DFT results

Crystal & Space group & System & Method & Result \\
\hline
Ba$_2$HfFeO$_6$ & Fm$\bar{3}$m, cubic & - & rMS-RPBEl & formation energy -2.47 eV per atom \\
MgTlO$_6$Br & P312, trigonal & - & SCAN & V/N 11.5 Å³ per atom \\
TiSn3S8 & P3m1 & -1% uniaxial strain along [1-100] & rev-vdW-DF2 & total energy per atom referenced to zero strain 0.805 meV per atom; stress along the uniaxial loading direction (positive for tension) -1.196 GPa \\
Y$_2$NiPdAs$_2$ & Pmc2$_1$, orthorhombic & +1.6% uniaxial deformation along [010] & HSEsol & electronic density of states near the Fermi level (within about 0.4 eV) 0.249 states/eV per atom \\